{"compound": "beta-ZrF₄ (100)", "system": "ligand transfer F* + Hacac → acac* + HF, which hands acac to a top Zr atom (originally bonded to 6 F), 1.54 nm^2 surface supercell", "method": "r2SCAN+rVV10", "Bader charge of the reacting Zr atom at the transition state [e]": 2.89, "Bader charge of the reacting F atom at the transition state [e]": -0.72, "Bader charge of the reacting H atom at the transition state [e]": 0.69}
{"compound": "hydroxylated ZrO₂(-111) in the monoclinic phase, with 4.5 bridging OH/nm²", "system": "reaction MoO2Cl2 → MoO2Cl* + Cl*, simulation cell cross-section 1.33 nm²", "method": "r2SCAN+rVV10", "remark": "other bonds change too", "Bader charge of the reacting Zr atom at the transition state [e]": 2.67, "Bader charge of the reacting O atom at the transition state [e]": -1.09, "Bader charge of the reacting Mo atom at the transition state [e]": 2.61, "Bader charge of the reacting Cl atom at the transition state [e]": -0.70}
{"compound": "β-Si₃N₄(0001) surface with 6.0 NH₂ groups and 6.0 NH groups per nm²", "system": "etch step (*N)2(*NH)Zr(NH2) + HCl(g) → (*N)2(*NH)ZrCl + NH3(g) (HCl replacing NH2; Zr in place of the reacting Si atom; the site also has a dative bond to *NH), supercell cross-section 1.50 nm²", "method": "r2SCAN+rVV10", "remark": "the saddle covers only a later part of the step; the saddle may be that of another motion; charges from the smooth valence density", "Bader charge of the reacting Zr atom at the transition state [e]": 2.40, "Bader charge of the reacting N atom at the transition state [e]": -1.33, "Bader charge of the reacting Cl atom at the transition state [e]": -0.76, "Bader charge of the reacting H atom at the transition state [e]": 0.41}
{"compound": "α-cristobalite SiO2(101) with 4.9 single silanols per nm²", "system": "etch step (*O)2ZrF2 + HF(g) → (*O)ZrF3···*OH (HF adding across the Zr-O back bond; once the site has reacted with 1 HF; Zr in place of the reacting Si atom; the site also has a dative bond to *OH), 1.63 nm² cell", "method": "r2SCAN+rVV10", "Bader charge of the reacting Zr atom at the transition state [e]": 2.79, "Bader charge of the reacting O atom at the transition state [e]": -1.51, "Bader charge of the reacting F atom at the transition state [e]": -0.74, "Bader charge of the reacting H atom at the transition state [e]": 0.69}